First-principles data

[r²SCAN+rVV10] hafnium zirconium nitride (Hf2ZrN4) (Pnma): volume = 12.1 Å³/atom
[r2SCAN meta-GGA] gadolinium copper oxide (Gd3CuO6) (P-1): volume = 13.4 Å³/atom
[r2SCAN meta-GGA] barium zinc antimonide (Ba3Zn2Sb4) (C2/m): volume = 33.8 Å³/atom
[r2SCAN meta-GGA] yttrium aluminum molybdenum oxide (Y11Al20MoO48) (F222): volume = 10.8 Å³/atom
[r2SCAN meta-GGA] zirconium niobium nitride (Zr3NbN4) (Pm-3m): volume = 11.7 Å³/atom
[r2SCAN meta-GGA] Ho4Pd4Ga16H (Cm), no spin: volume = 17.3 Å³/atom
[r²SCANh] calcium magnesium nitride (CaMg2N2) (P-3m1): volume = 13.0 Å³/atom
[r2SCAN meta-GGA] Ba4GaTaO8 (Cmmm): volume = 15.7 Å³/atom
[DFT (PBEsol)] Sc3AlC4 (Immm): volume = 11.3 Å³/atom
[r2SCAN meta-GGA] copper mercury aluminum sulfide (CuHg2AlS4) (I-42m): volume = 21.9 Å³/atom
[HSE06 hybrid DFT] copper rhodium tin sulfide (CuRhSnS4) (Imma): volume = 18.7 Å³/atom
[r2SCAN meta-GGA] TiNb7 intermetallic (I4/mmm): volume = 17.9 Å³/atom